crystal	theory	d(C_ads–Ni_surf), shortest [Å]	d(N_ads–Ni_surf), shortest [Å]	longest carbon-nitrogen bond length in the adsorbate [Å]
CH3N(CH2)CH3 adsorbed on Ni(111)	rev-vdW-DF2	2.09	2.00	1.48